When a surface Mg atom (bonded to 4 O, and to F and C of the adsorbate; 0.1 Å above the adsorbate-free surface's top heavy atom) beside reacted CF2 (split into CO (with O from the slab, on Mg) and 2 × F (on Mg)) on clean MgO(100) (areal coverage of 0.71 per square nanometer) is calculated with HSE06 ΔSCF on r2SCAN+rVV10 geometries (remark: its lab check passed, but had no case like this; other products may be lower), the core-level Mg 2p3/2 binding-energy shift (relative to the substrate's own line) is 1.05 eV.